Computed values

r2SCAN shifted to the HSE06 gap predicts that Li₂CuBr₄ in C2/m has a refractive index at 589 nm at 41° to the c axis of 1.90, a refractive index along the b axis at 589 nm of 2.32 and an index of refraction at 44° to the a-axis for a wavelength of 589 nm of 2.38.
r²SCAN predicts that HfNb in P2₁/m has a formation energy per atom of 0.07 eV per atom.
r²SCAN predicts that TiZn₅ in Cmmm has a D(EF) of 0.38 per eV per atom.
r²SCAN predicts that VRhAl₅ in P4/mmm has a small-sphere absorption in water over the 400–700 nm range of 14 μm²/μm³ and a small-sphere absorption in water over the 700–1350 nm range of 6.8 μm²/μm³.
r2SCAN+rVV10 shifted to the HSE06 gap predicts that K₃AtBr₂ in P3̄m1 has an E_onset (direct absorption, α = 1/μm) of 4.13 eV, a calculated E_onset − Eg of 0.08 eV, an E_onset (direct absorption, α = 10/μm) of 5.66 eV, an α at 589 nm (direct transitions only) of 0.00 per μm and an ideal solar conversion efficiency of a 0.5 micron thick PV cell without phonon-assisted absorption of 0.0 %.
r²SCAN predicts that Rb₂CuCl₂F₂ in Immm has a hole effective mass along [010] of 0.92 m_e and a mh* (∥ a) of 6.1 m_e.
r²SCAN predicts that SrSeO₄ (strontium selenate) in I4₁/a has a hole effective mass in the ab plane of 8.8 m_e and a hole effective mass along the c axis of 8.8 m_e.
r2SCAN+rVV10 predicts that C₇H₆ClNO₂ in P1̄ has an effective electron mass at 12° to the a direction of 3.4 m_e, a me* at 19° from the (010) plane normal of 13 m_e and a conduction-band effective mass at 15° from the c axis of 36 m_e.
r2SCAN+rVV10 shifted to the HSE06 gap predicts that La₃NSe₃ in C2/m has a calculated E_onset − Eg of 0.28 eV, an E_onset (direct absorption, α = 10/μm) of 3.35 eV, an α at 589 nm (direct transitions only) of 0.00 per μm and an ideal solar conversion efficiency of a 0.5 micron thick PV cell without phonon-assisted absorption of 11.2 %.
r²SCAN gives Ba₃ScSn₂O₉ in P3̄m1 an average Ba Bader charge of 1.58 e, an average Sc Bader charge of 2.10 e, an average Sn Bader charge of 2.57 e and an average O Bader charge of -1.33 e.
r²SCAN gives La₄Ti₃O₁₂ in P1̄ an elastic modulus c24 of -3.6 GPa, an elastic modulus c25 of 2.4 GPa, an elastic modulus c26 of 4.7 GPa, an elastic modulus c34 of -8.7 GPa, an elastic modulus c35 of 8.2 GPa and an elastic modulus c36 of -1.2 GPa.
r2SCAN+rVV10 gives Na4LiBi5 in P4/mmm a n(Bi 6s) per atom summed over filled states of 1.9, an EF-referenced center of mass of the occupied Bi 6s partial DOS of -10.67 eV, a n(Bi 6p) per atom summed over filled states of 3.7 and an EF-referenced center of mass of the occupied Bi 6p partial DOS of -2.22 eV.